According to r2SCAN+rVV10//rev-vdW-DF2, cyclo[CCHCHCHCHCH]* + * → cyclo[CCCHCHCHCH]* + H* over Ir(100) (remark: not checked against measurements) has a reaction energy (each species adsorbed separately) of -0.36 eV. At the optB88-vdW//rev-vdW-DF2 level, the CH3NC(CH3)O + O → CH3C(O)NCH2 + OH reaction with all species adsorbed on Cu(111) (remark: not checked against measurements) shows a reaction energy (each species adsorbed separately) of 0.25 eV. At the optB88-vdW//rev-vdW-DF2 level, the reaction Ni(tmeda)Cl2* + Al(N(CH3)2)2* → Ni(tmeda)Cl* + Al(N(CH3)2)2Cl* on Al-terminated Ni2Al3(10-11) (tmeda: tetramethylethylenediamine) (remark: this method puts whole depositions too far uphill) shows a reaction energy (each species adsorbed separately) of -1.03 eV. According to rev-vdW-DF2, the reaction SiCl3I* → SiCl3* + I* on Ni/Si-terminated NiSi(010) (axes b < a < c) (remark: not checked against measurements) has a reaction energy (each species adsorbed separately) of -1.42 eV.